Formula	Space group	Method	Remark	ΔE_mix vs. Fm-3m Cu and Fm-3m Ni [meV atom⁻¹]
L10 CuNi	P4/mmm	PBE	doubtful: it includes the strain energy of another functional's geometry	56.69
L12 CuNi3	-	PBE	doubtful: it includes the strain energy of another functional's geometry	41.92